Calculated properties

V6O11F in Pm, No. 6; r²SCAN+U; electron DOS effective mass 2.2 m₀; Nc at 300 K 8.1e+19 cm^-3; energy separation to the next conduction band of the same spin 0.01 eV; ΔE from CBM to opposite-spin CBM 1.02 eV; effective mass (holes) 1.3 m₀; mh* (DOS) 0.92 m₀
ScMgPd in Cmcm, No. 63; r2SCAN meta-GGA; hyperbolic bandwidth 0.00 eV; average interband contribution to Im(ε) in the 800–2500 nm range 32
CaFeIrSi2 in I-4m2, No. 119; r²SCAN + SOC; MAE density 2.16 MJ/m³; MAE 1.1 meV per magnetic atom
BaCaNiF6 in P-31c, No. 163; r²SCAN+U; E_above_hull 75 meV atom⁻¹; crystallographic density Dx 3.84 g/cc